Calculated properties

[r²SCAN] Ti8C5 [R-3m], (0001) surface, ending in half a plane of C over 4 Ti: tensile surface stress averaged over directions = 0.3 N/m
[r²SCAN+rVV10] rock salt LaS [No. 225], (100) facet, LaS-terminated, with LaS beneath: tensile surface stress averaged over directions = 1.4 N/m